Calculated properties

rev-vdW-DF2 run on In4Se3S (P3m1) finished: formation energy = -0.51 eV/atom
GGA-PBE run on trigonal MoWSSe3 (P3m1, No. 156) (remark: doubtful: it includes the strain energy of another functional's geometry) finished: formation energy = -0.65 eV/atom
GGA-PBEsol run on orthorhombic Ge8STe7 (Pmmm, No. 47) finished: formation energy = -0.09 eV/atom
GGA-PBE run on trigonal Cd6S4SeTe (P3m1, No. 156) finished: formation energy = -0.62 eV/atom
optB86b-vdW run on Pb6C5Ge (Pmm2) (remark: doubtful: it includes the strain energy of another functional's geometry) finished: formation energy = 1.33 eV/atom
GGA-PBEsol run on hexagonal CoPd (P-6m2, No. 187) finished: formation energy = 0.10 eV/atom
MACE-MPA-0 (machine-learned potential) run on tetragonal NiSi2 (I4/mmm, No. 139) finished: formation energy = -0.01 eV/atom; vs observed: NiSi2 (Fm-3m): formation enthalpy -0.299 eV/atom (298 K)
GGA-PBEsol run on Ge2Sb2S5 (Cm) finished: formation energy = -0.25 eV/atom
MACE-MPA-0 (machine-learned potential) run on SrAl2B2S7 (R32) finished: formation energy = -0.88 eV/atom
GGA-PBE run on Co2NiAg (R3m) (remark: doubtful: it includes the strain energy of another functional's geometry) finished: formation energy = 0.24 eV/atom
optB88-vdW run on trigonal Sn2SeCTe5 (P3m1, No. 156) (remark: doubtful: it includes the strain energy of another functional's geometry) finished: formation energy = 0.38 eV/atom
optB88-vdW run on orthorhombic Al3Ga3N4As2 (Amm2, No. 38) (remark: doubtful: it includes the strain energy of another functional's geometry) finished: formation energy = -0.43 eV/atom
rev-vdW-DF2 run on rhombohedral SnSb2Te4 (R-3m, No. 166) finished: formation energy = -0.18 eV/atom; vs observed: formation enthalpy -143.6 kJ/mol, or -0.2126 eV/atom (298 K, EMF measurements)
GGA-PBE run on Co3AlB2 (P6422) finished: formation energy = -0.32 eV/atom
PBE+U run on orthorhombic K3CuMnO4 (Cmcm, No. 63) finished: formation energy = -1.60 eV/atom
GGA-PBE run on monoclinic PtNi3Ge2Si2 (Pm, No. 6) finished: formation energy = -0.44 eV/atom